DFT results

Formula; Symmetry; Case; Theory; Remark; Defect formation energy [eV]
K2H2MnOF5; P21/m; neutral F vacancy (next to 1 H and 1 Mn), 44-atom cell, from the pure elements; r2SCAN; not the ground state; 4.12
YPdAs2; C2/m; neutral H interstitial, 32-atom cell, from the pure elements; PBEsol; doubtful: it relaxed to a cell whose proportions differ from the given one's by over 8%; 0.46
tetragonal Al₄Ga₃Ba₂Ge; P4̄m2; V(Ga)⁰ defect (4-fold site), 40-atom cell, chemical potentials of the pure elements; PBEsol; -; 1.23
orthorhombic CdMgTe₂; Pmn2₁; Mg(Cd)⁰ defect, 32-atom cell, chemical potentials of the pure elements; PET-OMat-S (machine-learned potential); -; -0.84
cubic SnPt₇; Fm3̄m; V(Pt)⁰ defect (next to 12 Pt), 32-atom supercell, Pt-rich conditions; PBEsol; doubtful; 1.44
trigonal Ru₂PbO₆; P3̄1m; Pb(Ru)⁰ defect, 27-atom cell, chemical potentials of the pure elements; SevenNet-0 (machine-learned potential); -; 0.68
trigonal In₃AuCa₃Ge₂; P31m; V(In)⁰ defect, 27-atom cell, chemical potentials of the pure elements; rev-vdW-DF2; doubtful: it includes the strain energy of another functional's geometry; 1.06
Sc5AsSe4; Immm; neutral Se vacancy (site 1 of 2), 30-atom cell, from the pure elements; HSE06; doubtful: it includes the strain energy of another functional's geometry; 3.93
Pd14CuBi; Amm2; neutral Pd vacancy (site 4 of 7), 32-atom cell, from the pure elements; r2SCAN; -; 1.30
rhombohedral Hf₂CSn; R3m; V(Hf)⁰ defect (site 2 of 2), 28-atom cell, chemical potentials of the pure elements; r2SCAN+D3(BJ)-ATM; doubtful: it includes the strain energy of another functional's geometry; 4.14
ScHf3Zn8; P3m1; neutral Zn-on-Hf antisite (next to 3 Hf, 1 Sc and 12 Zn), 36-atom cell, from the pure elements; PBEsol; -; 0.36
monoclinic Ga₅N₂P₃; Cm; V(Ga)⁰ defect (site 5 of 5), 30-atom cell, chemical potentials of the pure elements; PET-OMat-S (machine-learned potential); -; 2.94
RbTlC2O6; R-3; neutral He interstitial, 40-atom cell, from the pure elements; r2SCAN; -; 0.12
hexagonal Ca₃N; P6₃/mcm; V(N)⁰ defect, 24-atom supercell, Ca-rich conditions; PBEsol; -; 0.15
TaWS2Se2; R3m; neutral S vacancy (next to 3 W), 24-atom cell, from the pure elements; r2SCAN+rVV10; -; 4.02
hexagonal Sn₆GeO₈; P6₃mc; Geᵢ⁰ defect, 30-atom cell, chemical potentials of the pure elements; r2SCAN; -; 2.88
tetragonal ZnPd₄Mn₃; I4/mmm; V(Pd)⁰ defect, 32-atom cell, chemical potentials of the pure elements; N12; doubtful: it includes the strain energy of another functional's geometry; 2.42
Ba2AuZn3; Fmmm; neutral Au vacancy, 36-atom cell, from the pure elements; HSE06; doubtful: it includes the strain energy of another functional's geometry; 1.66
rhombohedral TiP₂S₆; R3; Liᵢ⁰ defect, 36-atom cell, chemical potentials of the pure elements; r2SCAN+D3(BJ)-ATM; -; -2.32
tetragonal HgCdS₂; I4̄2d; Cd(Hg)⁰ defect, 32-atom cell, chemical potentials of the pure elements; vdW-DF2; doubtful: it includes the strain energy of another functional's geometry; -1.56
vesignieite BaH₂Cu₃V₂O₁₀; C2/m; Vac(Cu)⁰ defect (2-fold site), 36-atom cell, chemical potentials of the pure elements; r2SCAN; not the ground state; 2.66
Sn3GeS4Se4; -; neutral Se vacancy (site 1 of 4) in a sheet, 36-atom cell, from the pure elements; HSE06; -; 1.08
Sr2LaCoMnO7; I4mm; neutral Sr vacancy (9-fold site), 48-atom cell, from the pure elements; r2SCAN; doubtful: the cell isn't fully relaxed; 7.05
tetragonal TaZrSi; P4/nmm; V(Zr)⁰ defect, 24-atom cell, chemical potentials of the pure elements; r2SCAN; -; 4.94